[HSE06+D3] HfSnS₂Se₂ (space group P-3m1): theoretical minimum direct energy gap = 2.103 eV
[B3PW91] Cu₂CdSnTe₄ (space group I-42m): theoretical minimum direct energy gap = 0.934 eV
[HSE12] C₁₃H₆S₁₂ (space group P-1), at a pressure of 0.5 GPa: theoretical minimum direct energy gap = 2.305 eV, reciprocal of the direction-averaged inverse hole effective mass = 1.122 m_0
[HSE06] Ba₂LaNbO₆ (space group C2/m): theoretical minimum direct energy gap = 4.730 eV
[PBEsol+D3] ZnSiO3 (space group R32), -1% biaxial strain in the (0001) plane: theoretical minimum direct energy gap = 3.697 eV
[MN12-SX] ScGe2InTe5 (space group P3m1), on the lattice of ScGe2BiTe5: theoretical minimum direct energy gap = 1.047 eV
[r2SCAN] CdH₁₂TeO₉ (space group R3), at a pressure of 3 GPa: theoretical minimum direct energy gap = 4.912 eV
[M08-SO] C2H3AuClN (space group P21/m), at 2 GPa: theoretical minimum direct energy gap = 6.665 eV
[TPSS] Sr₃Ca₅Ni₂S₁₂ (space group R32), (11-20)-plane biaxial strain: -0.8%: theoretical minimum direct energy gap = 0.416 eV
[HSE12s] Cd8SeS3Te4 (space group Pm): theoretical minimum direct energy gap = 0.911 eV
[RS-DDH] SiAsH₆F (space group R3m): theoretical minimum direct energy gap = 7.864 eV
[HSE06+D3] C₁₈H₁₄O₂Se₂ (space group P-1): theoretical minimum direct energy gap = 1.699 eV